Relaxed structures from a DFT study of O on C's site in C (Fd-3m)

They can include metastable forms and reference structures, such as a clean host or a free molecule. Learned potentials proposed many of the starting structures, and made any amorphous part.

A periodic cell (C215O), relaxed in HSE06:
216
Lattice="0 0 10.6793 0 -10.6793 0 10.6793 0 0" pbc="T T T"
C 4.173 -6.834 0.285
C 0.444 -10.237 0.442
C 4.005 -10.237 0.441
C 7.569 -10.243 0.442
C 2.226 -8.453 0.442
C 5.81 -8.479 0.441
C 9.338 -8.461 0.44
C 0.417 -6.683 0.436
C 7.566 -6.678 0.441
C 2.117 -4.902 0.45
C 5.788 -4.9 0.448
C 9.336 -4.894 0.442
C 0.427 -3.106 0.446
C 7.565 -3.113 0.444
C 2.224 -1.338 0.445
C 5.784 -1.337 0.446
C 9.342 -1.334 0.444
C 4.003 -3.129 0.461
C 6.686 -9.357 1.33
C 10.226 -9.351 1.331
C 3.113 -9.342 1.329
C 1.297 -7.581 1.327
C 4.918 -7.579 1.316
C 8.451 -7.568 1.332
O 2.775 -5.785 1.333
C 6.678 -5.785 1.333
C 10.217 -5.785 1.333
C 1.297 -3.99 1.34
C 8.451 -4.003 1.335
C 3.113 -2.228 1.338
C 6.686 -2.213 1.336
C 10.226 -2.219 1.335
C 1.335 -0.446 1.333
C 4.893 -0.446 1.333
C 8.457 -0.446 1.333
C 4.918 -3.992 1.351
C 2.224 -10.232 2.221
C 5.784 -10.233 2.221
C 9.342 -10.237 2.223
C 0.427 -8.465 2.22
C 7.565 -8.458 2.222
C 4.003 -8.442 2.206
C 2.117 -6.669 2.217
C 5.788 -6.67 2.218
C 9.336 -6.676 2.224
C 0.417 -4.888 2.231
C 7.566 -4.893 2.226
C 2.226 -3.117 2.225
C 5.81 -3.092 2.226
C 9.338 -3.11 2.226
C 0.444 -1.334 2.225
C 4.005 -1.333 2.226
C 7.569 -1.327 2.224
C 4.173 -4.737 2.382
C 1.331 -9.342 3.108
C 4.891 -9.336 3.107
C 8.453 -9.345 3.113
C 6.674 -7.563 3.111
C 10.224 -7.567 3.115
C 3.111 -7.53 3.078
C 1.297 -5.779 3.129
C 4.918 -5.768 3.127
C 8.451 -5.784 3.116
C 3.133 -3.987 3.132
C 6.685 -3.998 3.12
C 10.222 -3.999 3.119
C 1.335 -2.225 3.115
C 4.899 -2.215 3.119
C 8.454 -2.22 3.117
C 3.114 -0.442 3.113
C 6.674 -0.441 3.114
C 10.235 -0.444 3.114
C 0.445 -10.233 4.003
C 4.003 -10.228 3.999
C 7.563 -10.232 4.003
C 5.782 -8.451 3.999
C 9.341 -8.456 4.004
C 2.22 -8.439 3.987
C 0.427 -6.672 4.013
C 4.003 -6.658 3.99
C 7.565 -6.674 4.006
C 2.226 -4.894 4.001
C 5.81 -4.893 4.027
C 9.338 -4.892 4.009
C 0.443 -3.113 4.005
C 4.005 -3.091 4.028
C 7.568 -3.11 4.009
C 2.225 -1.332 4.006
C 5.786 -1.329 4.006
C 9.345 -1.333 4.005
C 3.114 -9.335 4.883
C 6.673 -9.343 4.891
C 10.233 -9.344 4.892
C 1.331 -7.56 4.89
C 4.891 -7.559 4.884
C 8.453 -7.565 4.893
C 3.113 -5.781 4.89
C 6.686 -5.782 4.905
C 10.226 -5.783 4.899
C 1.335 -4.003 4.893
C 4.899 -4 4.904
C 8.454 -4.002 4.899
C 3.116 -2.213 4.906
C 6.674 -2.222 4.897
C 10.235 -2.223 4.895
C 1.334 -0.443 4.893
C 4.894 -0.44 4.894
C 8.454 -0.444 4.894
C 2.224 -10.231 5.779
C 5.784 -10.233 5.781
C 9.344 -10.235 5.783
C 0.445 -8.455 5.781
C 4.003 -8.451 5.776
C 7.563 -8.455 5.78
C 2.224 -6.673 5.78
C 5.784 -6.673 5.781
C 9.342 -6.675 5.785
C 0.444 -4.894 5.785
C 4.005 -4.893 5.785
C 7.569 -4.894 5.791
C 2.225 -3.113 5.787
C 5.786 -3.112 5.79
C 9.345 -3.114 5.786
C 0.445 -1.334 5.784
C 4.004 -1.329 5.789
C 7.565 -1.334 5.785
C 1.334 -9.345 6.67
C 4.894 -9.346 6.667
C 8.454 -9.346 6.671
C 3.114 -7.565 6.669
C 6.674 -7.566 6.668
C 10.235 -7.566 6.671
C 1.335 -5.785 6.673
C 4.893 -5.785 6.673
C 8.457 -5.785 6.673
C 3.114 -4.006 6.677
C 6.674 -4.004 6.678
C 10.235 -4.005 6.675
C 1.334 -2.226 6.676
C 4.894 -2.225 6.679
C 8.454 -2.225 6.675
C 3.115 -0.446 6.673
C 6.674 -0.446 6.673
C 10.234 -0.446 6.673
C 0.445 -10.236 7.562
C 4.004 -10.241 7.557
C 7.565 -10.237 7.561
C 2.225 -8.458 7.559
C 5.786 -8.458 7.556
C 9.345 -8.457 7.56
C 0.444 -6.677 7.561
C 4.005 -6.678 7.561
C 7.569 -6.676 7.555
C 2.224 -4.897 7.566
C 5.784 -4.898 7.565
C 9.342 -4.896 7.561
C 0.445 -3.116 7.565
C 4.003 -3.12 7.57
C 7.563 -3.116 7.565
C 2.224 -1.34 7.567
C 5.784 -1.338 7.565
C 9.344 -1.336 7.563
C 3.116 -9.358 8.44
C 6.674 -9.349 8.449
C 4.899 -7.571 8.442
C 8.454 -7.569 8.447
C 6.686 -5.788 8.441
C 10.226 -5.787 8.447
C 10.235 -9.347 8.45
C 1.335 -7.567 8.453
C 3.113 -5.79 8.456
C 1.331 -4.011 8.456
C 4.891 -4.011 8.462
C 8.453 -4.005 8.453
C 3.114 -2.236 8.463
C 6.673 -2.228 8.455
C 10.233 -2.226 8.454
C 4.894 -0.451 8.452
C 1.334 -0.449 8.453
C 8.454 -0.448 8.452
C 2.225 -10.239 9.34
C 5.786 -10.242 9.34
C 9.345 -10.238 9.341
C 0.443 -8.457 9.341
C 4.004 -8.48 9.318
C 7.568 -8.461 9.337
C 2.226 -6.677 9.345
C 5.81 -6.678 9.319
C 9.338 -6.678 9.337
C 0.427 -4.898 9.333
C 7.565 -4.896 9.34
C 5.782 -3.12 9.347
C 9.341 -3.115 9.342
C 0.445 -1.338 9.343
C 4.003 -1.342 9.347
C 7.563 -1.338 9.343
C 4.003 -4.913 9.356
C 2.22 -3.132 9.359
C 4.899 -9.356 10.227
C 8.454 -9.351 10.229
C 1.335 -9.345 10.231
C 3.133 -7.584 10.214
C 6.685 -7.572 10.226
C 10.222 -7.571 10.227
C 1.297 -5.792 10.217
C 4.918 -5.803 10.219
C 8.451 -5.787 10.23
C 6.674 -4.008 10.235
C 10.224 -4.004 10.231
C 1.331 -2.229 10.238
C 4.891 -2.234 10.239
C 8.453 -2.225 10.233
C 6.674 -0.451 10.232
C 3.114 -0.449 10.233
C 10.235 -0.447 10.232
C 3.111 -4.041 10.268

A periodic cell (C215O, charge -2), relaxed in HSE06:
216
Lattice="0 0 10.6793 0 -10.6793 0 10.6793 0 0" pbc="T T T"
C 4.187 -6.836 0.282
C 0.447 -10.236 0.442
C 4.006 -10.236 0.442
C 7.574 -10.247 0.444
C 5.815 -8.482 0.45
C 9.336 -8.462 0.44
C 2.227 -8.445 0.442
C 0.408 -6.686 0.433
C 7.564 -6.677 0.441
C 5.781 -4.902 0.45
C 9.333 -4.894 0.442
C 0.421 -3.102 0.448
C 7.565 -3.112 0.445
C 2.227 -1.34 0.447
C 5.787 -1.337 0.447
C 9.344 -1.333 0.445
C 2.085 -4.914 0.462
C 4.006 -3.138 0.467
C 6.694 -9.364 1.327
C 10.224 -9.354 1.332
C 3.115 -9.336 1.329
C 1.284 -7.588 1.328
C 4.916 -7.57 1.295
C 8.449 -7.568 1.332
O 2.649 -5.785 1.333
C 6.671 -5.785 1.333
C 10.211 -5.785 1.333
C 1.284 -3.982 1.339
C 8.449 -4.003 1.335
C 3.115 -2.235 1.338
C 6.694 -2.206 1.339
C 10.224 -2.217 1.335
C 1.337 -0.446 1.333
C 4.894 -0.446 1.333
C 8.462 -0.446 1.333
C 4.916 -4 1.371
C 2.227 -10.23 2.22
C 5.787 -10.233 2.219
C 9.344 -10.237 2.222
C 0.421 -8.469 2.219
C 7.565 -8.459 2.222
C 4.006 -8.432 2.2
C 2.085 -6.657 2.205
C 5.781 -6.669 2.217
C 9.333 -6.677 2.225
C 0.408 -4.885 2.234
C 7.564 -4.893 2.225
C 2.227 -3.125 2.224
C 5.815 -3.088 2.217
C 9.336 -3.109 2.227
C 0.447 -1.334 2.225
C 4.006 -1.335 2.225
C 7.574 -1.324 2.223
C 4.187 -4.734 2.384
C 1.332 -9.34 3.106
C 4.891 -9.333 3.102
C 8.454 -9.345 3.113
C 6.672 -7.559 3.107
C 10.221 -7.568 3.115
C 3.112 -7.517 3.065
C 1.284 -5.78 3.136
C 8.449 -5.784 3.116
C 4.916 -5.747 3.118
C 3.157 -3.998 3.121
C 6.685 -3.999 3.119
C 10.218 -3.998 3.12
C 1.34 -2.228 3.114
C 4.9 -2.217 3.116
C 8.455 -2.218 3.117
C 3.116 -0.442 3.111
C 6.675 -0.44 3.114
C 10.237 -0.444 3.114
C 0.447 -10.232 4.002
C 4.006 -10.226 3.996
C 7.564 -10.232 4.002
C 9.34 -8.456 4.004
C 2.223 -8.431 3.979
C 5.783 -8.448 3.996
C 0.421 -6.671 4.017
C 4.006 -6.652 3.98
C 7.565 -6.674 4.007
C 2.227 -4.894 3.993
C 5.815 -4.902 4.03
C 9.336 -4.892 4.01
C 0.445 -3.114 4.005
C 3.998 -3.094 4.025
C 7.568 -3.111 4.007
C 2.228 -1.332 4.006
C 5.785 -1.33 4.004
C 9.347 -1.333 4.005
C 3.116 -9.332 4.88
C 6.673 -9.341 4.889
C 10.235 -9.344 4.892
C 1.332 -7.558 4.888
C 4.891 -7.554 4.881
C 8.454 -7.565 4.893
C 3.115 -5.781 4.884
C 6.694 -5.779 4.912
C 10.224 -5.784 4.902
C 1.34 -4.005 4.891
C 4.9 -4.003 4.901
C 8.455 -4.002 4.9
C 3.12 -2.209 4.91
C 6.674 -2.223 4.895
C 10.237 -2.223 4.895
C 1.337 -0.442 4.892
C 4.895 -0.439 4.893
C 8.455 -0.444 4.893
C 2.227 -10.23 5.777
C 5.785 -10.232 5.78
C 9.345 -10.234 5.782
C 0.447 -8.454 5.78
C 7.564 -8.454 5.78
C 4.006 -8.448 5.774
C 2.227 -6.672 5.778
C 5.787 -6.672 5.781
C 9.344 -6.674 5.785
C 0.447 -4.894 5.784
C 4.006 -4.894 5.784
C 7.574 -4.896 5.795
C 2.228 -3.112 5.787
C 5.785 -3.115 5.789
C 9.347 -3.114 5.786
C 0.448 -1.334 5.784
C 4.004 -1.328 5.791
C 7.565 -1.335 5.784
C 1.337 -9.344 6.67
C 4.895 -9.345 6.667
C 8.455 -9.345 6.671
C 3.116 -7.563 6.669
C 6.675 -7.566 6.668
C 10.237 -7.566 6.671
C 1.337 -5.785 6.673
C 4.894 -5.785 6.673
C 8.462 -5.785 6.673
C 3.116 -4.007 6.677
C 6.675 -4.005 6.678
C 10.237 -4.005 6.675
C 1.337 -2.227 6.676
C 4.895 -2.226 6.679
C 8.455 -2.225 6.675
C 3.119 -0.446 6.673
C 6.674 -0.446 6.673
C 10.236 -0.446 6.673
C 0.448 -10.236 7.561
C 4.004 -10.243 7.555
C 7.565 -10.236 7.562
C 2.228 -8.458 7.559
C 5.785 -8.456 7.557
C 9.347 -8.457 7.56
C 0.447 -6.677 7.562
C 4.006 -6.677 7.562
C 7.574 -6.675 7.551
C 2.227 -4.899 7.568
C 5.787 -4.899 7.565
C 9.344 -4.897 7.561
C 0.447 -3.116 7.566
C 4.006 -3.122 7.571
C 7.564 -3.116 7.566
C 2.227 -1.341 7.568
C 5.785 -1.339 7.566
C 9.345 -1.336 7.564
C 3.12 -9.362 8.436
C 4.9 -7.568 8.445
C 8.455 -7.569 8.446
C 6.694 -5.791 8.434
C 10.224 -5.787 8.444
C 6.674 -9.347 8.45
C 10.237 -9.347 8.45
C 1.34 -7.566 8.455
C 3.115 -5.79 8.462
C 1.332 -4.012 8.458
C 4.891 -4.016 8.465
C 8.454 -4.006 8.453
C 3.116 -2.239 8.466
C 6.673 -2.229 8.457
C 10.235 -2.227 8.454
C 4.895 -0.452 8.453
C 1.337 -0.449 8.454
C 8.455 -0.448 8.453
C 2.228 -10.239 9.34
C 5.785 -10.241 9.342
C 9.347 -10.238 9.341
C 0.445 -8.457 9.341
C 3.998 -8.477 9.321
C 7.568 -8.459 9.339
C 5.815 -6.669 9.316
C 9.336 -6.679 9.336
C 0.421 -4.9 9.329
C 7.565 -4.897 9.339
C 9.34 -3.114 9.342
C 0.447 -1.339 9.344
C 4.006 -1.344 9.35
C 7.564 -1.339 9.344
C 2.227 -6.676 9.353
C 4.006 -4.919 9.366
C 2.223 -3.139 9.367
C 5.783 -3.123 9.35
C 4.9 -9.353 10.23
C 8.455 -9.352 10.229
C 1.34 -9.343 10.232
C 3.157 -7.573 10.225
C 6.685 -7.571 10.227
C 10.218 -7.572 10.226
C 1.284 -5.791 10.21
C 4.916 -5.823 10.228
C 8.449 -5.787 10.23
C 6.672 -4.012 10.239
C 10.221 -4.003 10.23
C 1.332 -2.23 10.24
C 4.891 -2.238 10.243
C 8.454 -2.225 10.233
C 6.675 -0.451 10.232
C 3.116 -0.449 10.235
C 10.237 -0.448 10.232
C 3.112 -4.054 10.281
